DFT results

Task: estimate the HSE06 on r2SCAN geometries result for an O atom (bonded to 2 Ga and 2 Zn at 1.94 to 2.08 Å) in amorphous InGaZnO4 (defect-free, quenched sample 6) (remark: such values missed their lab check; a learned potential made the glass).
Answer: oxygen-17 quadrupolar coupling C_Q -1.97 MHz